DFT results

HSE06+D3 gives F (Cmce) (remark: doubtful: two programs disagree under rVV10) a volume of 16 Å³ per atom.